{"compound": "H-terminated Si(111) with one H per top-layer Si atom", "system": "etch step (*Si)Si(OH)3 + HF(g) → *SiH + SiF(OH)3(g) (HF breaking the last Si-Si back bond; once the site has reacted with 2 H2O), 1.15 nm² cell", "method": "r2SCAN+rVV10", "remark": "this method missed its lab check on barriers", "activation energy Ea, referenced to the adsorbed state [eV]": 1.58, "ETS relative to the separated reactants [eV]": 1.03, "transition-state energy relative to the adsorbed products [eV]": 3.28}
{"compound": "In-Ga-Zn oxide (amorphous, 2:1:2 metal atomic ratio)", "system": "O atom (bonded to 1 In and 3 Zn at 1.95 to 2.12 Å), defect-free, quenched sample 4", "method": "r2SCAN", "remark": "such values missed their lab check; a learned potential made the glass", "¹⁷O quadrupole coupling constant (C_Q) [MHz]": 4.57, "asymmetry ηQ of the quadrupole coupling tensor": 0.27}
{"compound": "Sc adatom on Al-terminated L12 Al3Sc(110)", "system": "ideal cut, lowest-energy termination", "method": "r2SCAN", "remark": "this method missed its lab check on pure metals' adatoms; its lowest form is Sc on Al's site plus Al adatom; uses lower magnetic states in which it wasn't relaxed", "barrier height for migration along the [001] direction [eV]": 0.96, "activation energy for diffusion along [001] (formation + migration), stoichiometric crystal at 300 °C [eV]": 1.79, "energy difference ΔE (saddle point minus unreconstructed defect) for the [001] migration path [eV]": 0.96, "diffusion barrier Em perpendicular to [001] [eV]": 1.00, "diffusion activation energy normal to [001], including the defect formation energy, for the stoichiometric crystal at 300 °C [eV]": 1.83, "transition-state energy relative to the unreconstructed defect for migration perpendicular to [001] [eV]": 1.00}
{"compound": "perovskite compound BaSnO3", "system": "(001) film at +3% biaxial strain, space group Fmmm", "method": "PBEsol", "remark": "not checked against measurements; its symmetry isn't settled", "elastic strain energy relative to the stress-free state [meV per formula unit]": 103.9, "average in-plane stress (tensile positive) [GPa]": 7.5}
{"compound": "bare TiN(100) versus amorphous SiO2 with 4.1 OH per nm²", "system": "initial uptake of tricarbonyl(trimethylenemethane)ruthenium after the inhibitor aniline (100 Pa; a layer with a one-molecule gap in each cell wherever it stays), precursor at 10 Pa", "method": "transition-state theory on optB88-vdW//r2SCAN+rVV10 (no better than guessing on published processes)", "remark": "r2SCAN+rVV10 missed its lab check on sticking probabilities; first steps on ideal surfaces, not a film's selectivity; one patch of a glass that a learned potential made; the limits are for a further step that takes 1 s or no time; the reference surface relaxed to a lower form; the slab has a lower form; this approach missed its lab check on selectivity; uptake on TiN(100) is rough", "lower-bound estimate of the decadic logarithm of the uptake-rate ratio of TiN(100) to SiO2 at 150 °C": -12.8, "lower-bound estimate of the decadic logarithm of the uptake-rate ratio of TiN(100) to SiO2 at 250 °C": -12.8, "lower-bound estimate of the decadic logarithm of the uptake-rate ratio of TiN(100) to SiO2 at 350 °C": -12.7, "upper estimate of the log10 relative uptake rate, TiN (100) versus SiO2, at 150 °C": -4.7, "upper estimate of the log10 relative uptake rate, TiN (100) versus SiO2, at 250 °C": -1.8, "upper estimate of the log10 relative uptake rate, TiN (100) versus SiO2, at 350 °C": 0.4}
{"compound": "(2×1)-O/Mo(110) with 1/2 ML of O at 3-fold sites", "system": "reaction HfCl4 → HfCl3* + Cl*, 1.12 nm² cell", "method": "rev-vdW-DF2//r2SCAN+rVV10", "remark": "not checked against measurements", "adsorbed-product state energy with respect to the isolated reactants [eV]": -2.34}
{"compound": "InGaZnO4 in the amorphous phase", "system": "O atom (bonded to 1 In, 1 Ga and 2 Zn; 3.73 Å from the defect) at an O vacancy holding one H (charge +1; as H on metal; the missing O was bonded to 2 In and 1 Zn; nearest metals In at 2.1 Å, In at 2.1 Å, Zn at 2.3 Å, Ga at 2.9 Å and Zn at 3.1 Å)", "method": "LAK on r2SCAN geometries", "remark": "such values missed their lab check; a learned potential made the glass; the structure isn't a minimum in HSE06", "¹⁷O quadrupole coupling constant (C_Q) [MHz]": 1.59}
{"compound": "fluorinated α-Al2O3(0001), with 15.3 F per nm²", "system": "reaction Al(CH3)* + F* + Al(CH3)3(g) → Al(CH3)2* + AlF(CH3)2(g) at a top Al atom (originally bonded to 3 O and 3 F), 1.37 nm² cell", "method": "HSE06-D3(BJ)//r2SCAN+rVV10", "remark": "not checked against measurements", "ΔE of ligand uptake [eV]": 1.02}
{"compound": "In-Ga-Zn oxide (amorphous, 4:2:3 metal atomic ratio)", "system": "H atom (neighbours In at 1.89 Å (which has 4 O), In at 1.90 Å (5 O); nearest O at 2.60 and 2.81 Å) at an O vacancy holding one H (charge +1; as H on metal; the missing O was bonded to 3 In and 1 Zn; nearest metals In at 2.1 Å, In at 2.3 Å, Zn at 2.4 Å, In at 2.7 Å and Zn at 3.1 Å)", "method": "r2SCAN", "remark": "such values missed their lab check, which had only other elements; a learned potential made the glass", "²H quadrupole coupling C_Q (eQV_zz/h) [MHz]": 0.068, "asymmetry ηQ of the quadrupole coupling tensor": 0.10}
{"compound": "transfer of the cyclic ligand from Ti(cyclo[CCHCHCHCH])* to the Al-terminated Al3Ti(110) surface, leaving a bare Ti adatom", "method": "rev-vdW-DF2", "TS Ti···C distance (bond cleavage) [Å]": 3.55, "absolute value of the transition-state imaginary frequency, frozen slab [cm⁻¹]": 16, "transition-state net Bader charge of the adsorbate [e]": -0.95, "zero-point energy correction to the forward activation energy [eV]": -0.05}
{"compound": "TiCl3 adsorbed at the Al-terminated γ-TiAl(110) surface", "method": "rev-vdW-DF2", "remark": "this method missed its lab check on binding energies", "ΔG_ads (harmonic approximation, 200 °C, 10 Pa) [eV]": -1.39, "ΔG_ads (harmonic approximation, 300 °C, 10 Pa) [eV]": -1.12, "ΔG_ads (harmonic approximation, 400 °C, 10 Pa) [eV]": -0.85}
{"compound": "a-SiO2 with 4.1 surface OH sites per nm²", "system": "etch step (*O)2SiF2 + Cl2(g) → (*O)SiClF2 + *OCl (Cl2 breaking the Si-O back bond; once the site has reacted with 1 HF), at the Si that starts bonded to F at 1.57, F at 1.58, O at 1.61 and O at 1.61 Å, whose 1.61 Å bond breaks, 1.45 nm² cell", "method": "transition-state theory on HSE06-D3(BJ)//r2SCAN+rVV10", "remark": "r2SCAN+rVV10 missed its lab check on barriers; a lower path may exist; one patch of a glass that a learned potential made; one site of one small amorphous model; the surface is metastable, as it has a lower form", "base-10 logarithm of the reaction rate in s⁻¹ per unoccupied site, starting from the gaseous reactant at 1 Torr and 25 °C": -45.7, "base-10 logarithm of the reaction rate in s⁻¹ per unoccupied site, starting from the gaseous reactant at 1 Torr and 250 °C": -25.2, "base-10 logarithm of the reaction rate in s⁻¹ per unoccupied site, starting from the gaseous reactant at 1 Torr and 600 °C": -14.2, "log10 of the rate constant in s⁻¹ for passage from the adsorbed state through the TS at 25 °C": -41.5, "log10 of the rate constant in s⁻¹ for passage from the adsorbed state through the TS at 250 °C": -18.7, "log10 of the rate constant in s⁻¹ for passage from the adsorbed state through the TS at 600 °C": -6.6}
{"compound": "bare Ru(0001) surface", "system": "reaction SiMe3Cl → SiC2H6* + CH3* + Cl* (SiMe3Cl = chlorotrimethylsilane), 1.01 nm² cell, gas at 10 Pa", "method": "transition-state theory on optB88-vdW//r2SCAN+rVV10", "remark": "r2SCAN+rVV10 missed its lab check on sticking probabilities; other bonds change too; with estimated vibrations", "log10 of the net rate per site in s⁻¹ at 150 °C, ignoring competing reactions": 0.5, "log10 of the net rate per site in s⁻¹ at 250 °C, ignoring competing reactions": 0.4, "log10 of the net rate per site in s⁻¹ at 350 °C, ignoring competing reactions": 0.4, "log10 of the net rate per site in s⁻¹ at 450 °C, ignoring competing reactions": -0.1}
{"compound": "gas-phase dissociative electron attachment e⁻ + IrMe2 → IrMe + CH3⁻", "method": "ωB97M-V//ωB97X-D3(BJ)", "remark": "not checked against measurements", "thermochemical threshold Eth(0 K) [eV]": 2.55}
{"compound": "TiCl4 adsorbate on a bare (001)-oriented slab of β-Mo2N-structured tetragonal W2N", "system": "coverage 0.68 per nm², intact", "method": "vdW-DF2", "remark": "the same calculation in r2SCAN+rVV10 missed its lab check; the surface is metastable, as it has a lower form", "electronic adsorption energy ΔE_ads, exothermic negative [eV]": -3.77}
{"compound": "In-Ga-Zn oxide (amorphous, 1:1:2 metal atomic ratio)", "system": "In atom (neighbours O at 2.10, 2.19, 2.21 and 2.24 Å; nearest metal Zn at 3.06 Å; 2.08 Å from the defect) with the most spin in its sphere at an O vacancy (charge +1; the missing O was bonded to 2 In and 1 Ga; nearest metals In at 2.1 Å, Ga at 2.5 Å, In at 2.6 Å, Zn at 3.1 Å and In at 4.0 Å)", "method": "LAK on r2SCAN geometries", "remark": "a learned potential made the glass; this form is never the stable one in HSE06", "s-channel spin population in the atom's projector augmented-wave sphere [electrons]": 0.163, "p-electron spin moment of the atom within its PAW sphere [electrons]": 0.084, "net spin of d character in the atom's projector augmented-wave sphere [electrons]": -0.003}
{"compound": "Si-terminated TaSi2(10-12) with an adlayer of N(CH3)2", "system": "1.53 nm² cell", "method": "rev-vdW-DF2", "remark": "the surface itself rearranges; a forced packing, past saturation", "work function at a coverage of 6.5 per nm² [eV]": 3.29, "mean atoms-in-molecules (Bader) net charge per adsorbate at 6.5 per square nanometre [e]": -0.76}
{"compound": "Si(001)–Si3N4 interface", "system": "Si atom (bonded to 3 N at 1.68 to 1.75 Å and 1 Si at 2.39 Å; 0.8 Å into the amorphous Si3N4 from the interface) in a stack", "method": "r2SCAN ΔSCF on HSE06 geometries", "remark": "atoms' shifts narrowly missed their lab check; one small model of the interface; the frozen core made Si's shifts 12% too large in test molecules; includes this model's interface dipole", "Si 2p chemical shift from the average binding energy in the bulk-like region of the elemental Si [eV]": 1.64}
{"compound": "conversion of [Si(C2H3O2)(OH)3] to [Si(C2H3O2)2(OH)2] in water with uptake of C2H4O2 and release of H2O", "system": "ligand, in any protonation state: acetate", "method": "PBE0-D3(BJ)/SMD//B3LYP-D4 with no outer waters", "remark": "not checked against measurements, and ωB97M-V/SMD's mean absolute error on binding constants is 8.1 log units", "log Keq at 25 °C": -5.1}
{"compound": "SOCl2 on the hydroxylated (-111) facet of monoclinic-phase ZrO2 bearing 4.5 bridging OH nm⁻²", "system": "coverage 0.75 per nm², intact", "method": "r2SCAN+rVV10", "remark": "at best metastable, as a reacted form is lower in r2SCAN+rVV10", "surface distortion energy [eV]": 0.12, "adsorbate preparation energy [eV]": 0.09, "interaction energy between the deformed adsorbate and the deformed surface [eV]": -1.18, "nonlocal correlation contribution to the adsorption energy (dispersion) [eV]": -0.36, "ZPE change on adsorption [eV]": 0.03, "highest harmonic vibrational frequency of the adsorbate [cm⁻¹]": 1158}
{"compound": "gas-phase reaction SbH2(OiPr) → SbH + iPrOH", "method": "PBE0-D3(BJ)", "imaginary frequency of the transition state (absolute value) [cm⁻¹]": 1509, "Sb···H separation in the TS structure for the bond undergoing scission [Å]": 1.815, "Sb···O separation in the TS structure for the bond undergoing scission [Å]": 2.166, "TS O-H bond distance (bond being made) [Å]": 1.356}
{"compound": "amorphous In-Ga-Zn oxide (In:Ga:Zn = 1:3:2)", "system": "Ga atom (neighbours O at 1.81, 1.84, 1.87 and 1.91 Å; nearest metal Ga at 2.77 Å; 3.61 Å from the defect) at an O vacancy (charge +1; the missing O was bonded to 3 Ga; nearest metals Ga at 1.9 Å, Ga at 1.9 Å, Ga at 2.1 Å, Ga at 3.5 Å and Ga at 3.6 Å)", "method": "LAK on r2SCAN geometries", "remark": "a learned potential made the glass; this form is never the stable one in HSE06", "s-channel spin population in the atom's projector augmented-wave sphere [electrons]": 0.005, "p-electron spin moment of the atom within its PAW sphere [electrons]": 0.006, "net spin of d character in the atom's projector augmented-wave sphere [electrons]": 0.001}
{"compound": "magnesium oxide", "system": "Li–vacancy complex (Li_{Mg}–Vac_{Mg}), in its lowest form at each charge", "method": "DD-r2SCAN", "remark": "the pair may not be bound; not checked against measurements", "defect relaxation volume in charge state -2 at EF = E_VBM [Å³]": 4.8, "charge-state -2 relaxation volume, Fermi level pinned to the conduction band edge [Å³]": -16.0}
{"compound": "aqueous reaction Si(NH2)(OH)2-OSiH3 + H3O⁺ (acid hydrolysis of the Si-O bond, silicon oxynitride cluster model)", "system": "3 further explicit waters, etchant at 1 mol/L, an alternative to the lowest path found, associative path", "method": "DLPNO-CCSD(T)/CBS//B3LYP-D4 plus ωB97M-V/SMD solvation", "remark": "this method missed its lab check", "free energy of activation ΔG_act (25 °C, max. rise from reactants or any prior minimum) [kJ/mol]": 40.5}
{"compound": "In-Ga-Zn oxide (amorphous, 1:4:1 metal atomic ratio)", "system": "O atom (bonded to 3 Ga; 3.24 Å from the defect) at interstitial H (charge -1; as H on metal; nearest metals Ga at 1.6 Å, Zn at 2.5 Å, Ga at 2.7 Å, In at 2.9 Å and In at 3.3 Å)", "method": "r2SCAN", "remark": "such values missed their lab check; a learned potential made the glass; usually not the lowest form at this charge", "¹⁷O quadrupole coupling constant (C_Q) [MHz]": 6.62, "asymmetry ηQ of the quadrupole coupling tensor": 0.08}
{"compound": "bare Cu(111)", "system": "reaction [C6H5N]H* + SiH3(NiPr2) → [C6H5N]SiH3* + HNiPr2 (SiH3(NiPr2) = (diisopropylamino)silane) at a full inhibitor layer of aniline (bound by aniline → C6H6N* + ½ H2; 5.4 per nm²), 1.48 nm² cell, gas at 10 Pa", "method": "transition-state theory on rev-vdW-DF2//r2SCAN+rVV10", "remark": "not checked against measurements; from a constrained structure, not a true saddle; the final products' energy is unknown; with estimated vibrations", "log10 of the net rate per site in s⁻¹ at 150 °C, ignoring competing reactions": -73.6, "log10 of the net rate per site in s⁻¹ at 250 °C, ignoring competing reactions": -59.8, "log10 of the net rate per site in s⁻¹ at 350 °C, ignoring competing reactions": -50.4}
{"compound": "loss of one H atom from adsorbed SiH2I to the surface, forming SiHI* and H*, on Si-terminated TiSi2 (C54) (111)", "method": "rev-vdW-DF2", "TS Si···H distance (bond cleavage) [Å]": 2.32, "absolute value of the transition-state imaginary frequency, frozen slab [cm⁻¹]": 102, "transition-state net Bader charge of the adsorbate [e]": -0.74, "zero-point energy correction to the forward activation energy [eV]": -0.05}
{"compound": "LaF3(0001)", "system": "top La atom (originally bonded to 9 F) carrying 3 C2H5 (the surface has 3 F fewer), 1.33 nm² cell", "method": "r2SCAN+rVV10", "atoms-in-molecules (AIM) Bader charge of La [e]": 2.19, "total ligand charge by Bader partitioning [e]": -1.81, "displacement of the La atom away from the surface [Å]": 0.51, "shortest La–surface bond length [Å]": 2.44, "number of bonds anchoring the lanthanum atom to the surface that remain": 6}
{"compound": "YIrSi3", "space_group": "No. 107", "system": "r2SCAN structure", "method": "PBEsol + Boltzmann transport with a constant mean free path", "remark": "the same calculation in r2SCAN missed its lab check", "1/(e·abs(mean RH)) at 295 K [×10²² cm⁻³]": 7.68, "Hall mobility μH at 295 K per nanometer of mean free path [cm² V⁻¹ s⁻¹]": 0.402}
{"compound": "polar orthorhombic (Pca21) Hf0.5Zr0.5O2 with Ca on 3.12% of the cation sites and compensating vacancies on 1.56% of the O sites", "system": "stress-free, one quasi-random Zr16Hf15CaO63 cell, uniform polarization reversal through the tetragonal structure", "method": "PBEsol", "remark": "not checked against measurements", "energy barrier to polarisation reversal, ΔEb [meV per formula unit]": 46.2, "end-point energy difference of the switching path (final minus initial) at fixed dopant arrangement [meV per formula unit]": 15.6, "½ΔP on switching, c-axis component [μC cm⁻²]": 49.5}
{"compound": "adlayer of acac on Si-terminated PtSi(011) (axes b < a < c)", "system": "1.58 nm² cell, acac: acetylacetonate", "method": "rev-vdW-DF2", "remark": "not checked against measurements; the surface itself rearranges; a forced packing, past saturation", "average formation energy per adsorbate at a coverage of 5.1 nm⁻², relative to gas-phase CH4, H2O and H2 [eV]": 4.52}
{"compound": "HF adsorbed at 3.1 nm⁻² on hydroxylated bixbyite Y2O3(111) bearing 3.1 bridge-bonded OH per nm²", "system": "1.94 nm² cell", "method": "r2SCAN+rVV10", "remark": "a rebuilt layer, which a real surface needn't reach", "mean net atomic charge (Bader) before modification, surface O that gains 1 added H neighbours [e]": -1.46, "mean atoms-in-molecules (AIM) Bader charge after the modification for surface O having 1 added H in its coordination shell [e]": -1.36, "average initial length of the O–Y back bonds left unbroken by the modification, for surface O atoms that bond to 1 added H [Å]": 2.221, "dbb(O–Y), mean over intact back bonds, after modification, surface O bonded to 1 added H [Å]": 2.462}